DFT results

crystal, system, functional, remark, result
SiO2 on (001) silicon (model 3), Si atom (bonded to 1 H at 1.47 Å and 3 Si at 2.32 to 2.33 Å; bonded to the added H; 2.1 Å into the Si from the interface) at a Si vacancy with added 4 H (charge 0; 3.4 Å into the Si from the interface) in a stack, HSE06 ΔSCF, atoms' shifts narrowly missed their lab check; one small model of the interface; the frozen core made Si's shifts 12% too large in test molecules, core-level Si 2p binding-energy shift (relative to the same atom without the defect) -0.05 eV
nitrided SiO2 on the 4H-SiC{0001} faces, Si atom (bonded to 1 H at 1.74 Å and 4 C at 1.90 to 1.98 Å; bonded to the added H; 3.2 Å into the 4H-SiC from the interface at the Si face (0001) of 4H-SiC) at interstitial H (charge -1; 2.5 Å into the 4H-SiC from the interface at the Si face (0001) of 4H-SiC) in a stack, HSE06 ΔSCF, atoms' shifts narrowly missed their lab check; one small model of the interface; the frozen core made Si's shifts 12% too large in test molecules, core-level Si 2p binding-energy shift (relative to the mean line inside the 4H-SiC without the defect) -0.46 eV